According to unimolecular rate theory on PBE0-D3(BJ), gaseous Al(CH3)2Br (10 Pa in 100 Pa of N2) (remark: the same calculation in ωB97M-V missed its lab check on main-group rates) has a log10 of an upper bound on the total one-step unimolecular decomposition rate in s⁻¹ (100 °C) of -28.3, a log10 of an upper bound on the total one-step unimolecular decomposition rate in s⁻¹ (200 °C) of -18.5, a log10 of an upper bound on the total one-step unimolecular decomposition rate in s⁻¹ (300 °C) of -12.2, a log10 of an upper bound on the total one-step unimolecular decomposition rate in s⁻¹ (400 °C) of -7.7 and a temperature at which an upper bound on the total one-step unimolecular decomposition rate reaches 0.01 s⁻¹ of 595 °C.